## alpha-Sn2P2O7 (P21/c), -1.5% biaxial strain in the (001) plane
DFT (LDA) results
elastic strain energy: 2.037 meV/atom
direction-averaged in-plane stress σ_ip (positive for tension): -1.570 GPa